With r²SCAN+rVV10, we obtain for GeSc2Te4 (space group R-3m) (remark: the crystal is unstable) a reaction energy for loss of solid Te of -0.40 eV per Te atom.